CuAu-I ordered In0.5Ga0.5As (No. 115), silver interstitial migration, an ordered alloy, path: the lowest for long-range travel, charge +1 by HSE06 (remark: not checked against measurements) -> E_m 0.36 eV
hafnium nitride (No. 225), vacancy-assisted aluminum migration, on the Hf sublattice, in a pair with one Hf vacancy by HSE06 on r2SCAN geometries (remark: not checked against measurements; a hybrid on so coarse a k-mesh is unreliable in a metal; activation energies built on it missed their lab check) -> activation energy for migration in three dimensions 4.49 eV
intermetallic Al2La (No. 227), Al_La-V_La pair by r2SCAN (remark: this method missed its lab check on diffusion in compounds) -> E_m 1.49 eV, E_a of diffusion including the defect formation energy, stoichiometric compound at 300 °C 4.59 eV
self-adatom on the (311) surface of face-centered cubic aluminum, unreconstructed surface by PBEsol (remark: the same calculation in r2SCAN missed its lab check; no saddle was resolved above the path's highest minimum; the saddle point is unconfirmed) -> migration energy barrier in the [0-11] direction 0.31 eV, E_act for diffusion along [0-11] (formation energy + hopping barrier) 0.55 eV
Al2Lu (Fd-3m), Lu vacancy by r2SCAN (remark: this method missed its lab check on diffusion in compounds) -> E_m 0.92 eV, E_a of diffusion including the defect formation energy, stoichiometric compound at 300 °C 2.83 eV
nickel monosilicide (No. 62), V_NiV_Si by PBEsol (remark: the same calculation in r2SCAN missed its lab check on diffusion in compounds; a lower path may exist) -> c-axis migration barrier 0.95 eV, c-axis diffusion activation energy Q, E_f + E_m, stoichiometric composition at 300 °C 3.53 eV
β-silicon nitride (No. 176), tin interstitial migration, path: the lowest for long-range travel along one line, charge +2 by PBEsol (remark: not checked against measurements) -> E_m 0.09 eV, migration volume (positive if pressure raises the barrier) 0.2 Å3, strain derivative of the migration barrier for biaxial strain in the (001) plane (tensile positive) -12 meV/%, strain derivative of the migration barrier for uniaxial stress along [100] (tensile strain positive) -3 meV/%
diffusion of the Al interstitial or interstitialcy along the Σ19 (331)[1-10] symmetric tilt grain boundary in diamond-cubic Si, Q = +1 by PBEsol (remark: not checked against measurements; no finite-size charge correction) -> energy barrier to migration along [1-10] 0.67 eV, energy barrier to migration along [11-6] 1.77 eV
tungsten carbide (No. 187), magnesium interstitial migration by r2SCAN (remark: not checked against measurements) -> in-plane migration barrier, (001) plane 3.20 eV, upper bound on the 3D migration barrier 4.69 eV, E_sol of Mg at the highest saddle point (μ_Mg = E_bulk) 12.04 eV
zinc blende Si0.5Ge0.5, nickel interstitial migration, an ordered alloy, path: the lowest for long-range travel, charge 0 by r2SCAN (remark: not checked against measurements) -> E_m 0.40 eV, migration volume (positive if pressure raises the barrier) -3.3 Å3, biaxial strain sensitivity of the activation energy for migration, (001) plane, tension positive, signed minimum over orientations 21 meV/%, dE_m/dε for in-plane biaxial strain, (001) plane (ε > 0 in tension, max. over orientations) 27 meV/%, min. dE_m/dε over orientations (uniaxial stress ∥ [110], tensile ε > 0) -4 meV/%, highest change in migration barrier per unit tensile strain over all orientations, uniaxial stress along [110] 29 meV/%
palladium silicide (No. 189), Si_Pd-V_Pd pair by PBEsol (remark: the same calculation in r2SCAN missed its lab check on diffusion in compounds; its lowest form is 2 × Pd vacancy plus Si interstitial; a lower path may exist; may depend on the cell's size; the crystal distorts easily, so it may depend on the cell) -> c-axis migration barrier 1.32 eV, c-direction migration barrier E_m (reference: lowest metastable intermediate on the path) 1.23 eV, activated-state energy for defect transport in the c direction, measured from the unreconstructed structure 1.03 eV
intermetallic Al2Sc (No. 227), Sc_Al-V_Al pair by RPBE (remark: the same calculation in r2SCAN missed its lab check on diffusion in compounds) -> E_m 0.89 eV, E_a of diffusion including the defect formation energy, stoichiometric compound at 300 °C 3.29 eV
diffusion of the pair of substitutional Si and a vacancy on Ti sites in bulk rock-salt TiN by r2SCAN (remark: not checked against measurements) -> migration energy barrier 3.70 eV
copper (No. 225), vacancy-assisted lithium migration, on the Cu sublattice, in a pair with one Cu vacancy by PBEsol on r2SCAN geometries (remark: not checked against measurements) -> activation energy for migration in three dimensions 0.79 eV, highest saddle-point energy for solute jumps, relative to the most stable solute–vacancy pair 0.32 eV, impurity–vacancy binding energy (positive if attractive) 0.04 eV
Ru2Si (Pnma), interstitial Ru by RPBE (remark: the same calculation in r2SCAN missed its lab check on diffusion in compounds; its lowest form is Ru on Si's site plus Si interstitial) -> E_m along b 0.99 eV, activation energy for diffusion along b (formation + migration), stoichiometric crystal at 300 °C 4.29 eV, migration barrier along the b axis relative to the lowest metastable state on the path 0.33 eV, c-axis migration barrier 0.99 eV, c-axis diffusion activation energy Q, E_f + E_m, stoichiometric composition at 300 °C 4.29 eV, c-direction migration barrier E_m (reference: lowest metastable intermediate on the path) 0.33 eV
pentatitanium trisilicide (No. 193), vacancy-assisted silver migration, on the Ti sublattice, in a pair with one Ti vacancy by RPBE on r2SCAN geometries (remark: not checked against measurements; activation energies built on it missed their lab check) -> activation energy for migration in the [001] direction 2.54 eV, upper bound on the 3D migration barrier 3.01 eV, highest saddle-point energy for solute jumps, relative to the most stable solute–vacancy pair 1.24 eV
iridium, vacancy-mediated zinc diffusion on the iridium sublattice, path: the lowest for long-range travel by RPBE -> E_m 2.34 eV
titanium disilicide (No. 70), Vac_Ti, a < b < c by PBEsol (remark: the same calculation in r2SCAN missed its lab check on diffusion in compounds) -> energy barrier for migration in the a direction, E_m 3.83 eV, Q_a (E_f + E_m), stoichiometric crystal at 300 °C 6.36 eV, E_m along b 3.83 eV, activation energy for diffusion along b (formation + migration), stoichiometric crystal at 300 °C 6.36 eV, c-axis migration barrier 3.83 eV, c-axis diffusion activation energy Q, E_f + E_m, stoichiometric composition at 300 °C 6.36 eV
niobium nitride Nb4N3 (No. 139), vacancy-assisted copper migration, on the Nb sublattice, in a pair with one Nb vacancy by HSE06 on r2SCAN geometries (remark: not checked against measurements; a hybrid on so coarse a k-mesh is unreliable in a metal; activation energies built on it missed their lab check) -> in-plane migration barrier, (001) plane 3.96 eV
β-gallium oxide (No. 12), manganese interstitial migration, path: the lowest for long-range travel along one line, charge +2 by HSE06 (remark: not checked against measurements) -> E_m 0.69 eV
niobium trialuminide (No. 139), Al_i, tetragonal D0_22-ordered, space group I4/mmm (No. 139) by RPBE (remark: the same calculation in r2SCAN missed its lab check on diffusion in compounds) -> migration barrier perpendicular to the c axis 1.04 eV, activation energy for diffusion in the basal plane (formation + migration), stoichiometric crystal at 300 °C 4.67 eV, c-axis migration barrier 1.53 eV, c-axis diffusion activation energy Q, E_f + E_m, stoichiometric composition at 300 °C 5.17 eV
scandium trialuminide (No. 221), vacancy-assisted rhodium migration, on the Al sublattice, in a pair with one Al vacancy by optB86b-vdW on r2SCAN geometries (remark: not checked against measurements; activation energies built on it missed their lab check) -> activation energy for migration in three dimensions 1.57 eV, highest saddle-point energy for solute jumps, relative to the most stable solute–vacancy pair 1.57 eV
diffusion of the interstitial C along the Σ5 (310)[001] symmetric tilt grain boundary in CsCl-type RuAl by PBEsol (remark: not checked against measurements) -> energy barrier to migration along [001] 0.51 eV, energy barrier to migration along [1-30] 2.13 eV, minimum migration barrier over directions, relative to the bulk value -1.21 eV, migration barrier in the easiest direction minus the bulk's, plus the segregation energy -2.08 eV
tungsten, vacancy-mediated silicon diffusion on the tungsten sublattice, path: the lowest for long-range travel by r2SCAN -> E_m 2.04 eV
TiAl3 (I4/mmm), Hf migration by the vacancy mechanism, on Al's site, paired with a vacancy of Al by RPBE on r2SCAN geometries (remark: not checked against measurements; an upper bound; activation energies built on it missed their lab check) -> in-plane migration barrier, (001) plane 1.58 eV, upper bound on the 3D migration barrier 2.13 eV, highest saddle-point energy for solute jumps, relative to the most stable solute–vacancy pair 0.79 eV
titanium (No. 194), vacancy-assisted aluminum migration, on the Ti sublattice, in a pair with one Ti vacancy by RPBE on r2SCAN geometries (remark: not checked against measurements) -> in-plane migration barrier, (001) plane 0.87 eV, upper bound on the 3D migration barrier 1.03 eV, highest saddle-point energy for solute jumps, relative to the most stable solute–vacancy pair 0.87 eV, impurity–vacancy binding energy (positive if attractive) 0.03 eV
α-alumina (No. 167), ruthenium interstitial migration, path: the lowest for long-range travel along one line, charge +2 by r2SCAN (remark: not checked against measurements) -> E_m 4.32 eV, migration volume (positive if pressure raises the barrier) 6.1 Å3, strain derivative of the migration barrier for biaxial strain in the (001) plane (tensile positive) -122 meV/%, min. dE_m/dε over orientations (uniaxial stress ∥ [100], tensile ε > 0) -117 meV/%, highest change in migration barrier per unit tensile strain over all orientations, uniaxial stress along [100] -3 meV/%
C (Fd-3m), B migration by the vacancy mechanism, path: the lowest for long-range travel, on C's site, paired with a vacancy of C, charge -2 by r2SCAN (remark: the pair may not be bound) -> E_m 3.54 eV
rhodium (No. 225), vacancy-assisted silicon migration, on the Rh sublattice, in a pair with one Rh vacancy by PBEsol on r2SCAN geometries (remark: not checked against measurements) -> activation energy for migration in three dimensions 1.37 eV, highest saddle-point energy for solute jumps, relative to the most stable solute–vacancy pair 0.50 eV, impurity–vacancy binding energy (positive if attractive) 0.19 eV
diffusion of the Rh self-interstitial along the coincidence interface of RhAl(110) with O-terminated α-quartz SiO2(0001), periodic interface cell with 10:6 surface cells, 0° between the lattices, SiO2 strain 0.9% × -1.1% by r2SCAN (remark: this method missed its lab check; an idealized interface; metastable, as the host can rebuild around the defect) -> energy barrier to migration along [001] 3.53 eV
tantalum disilicide (No. 180), vacancy-assisted germanium migration, on the Si sublattice, in a pair with one Si vacancy by r2SCAN (remark: not checked against measurements; activation energies built on it missed their lab check) -> in-plane migration barrier, (001) plane 0.86 eV, upper bound on the 3D migration barrier 0.98 eV, highest saddle-point energy for solute jumps, relative to the most stable solute–vacancy pair 0.46 eV
the Si adatom on Ir/Si-terminated MnP-type IrSi(010), ideal cut by PBEsol (remark: the same calculation in r2SCAN missed its lab check on pure metals' adatoms; the perfect crystal would probably distort at 0 K; this ideal face wouldn't be stable in equilibrium; the crystal distorts easily, so it may depend on the cell) -> migration energy barrier in the [100] direction 0.83 eV, migration energy perpendicular to [100] 1.02 eV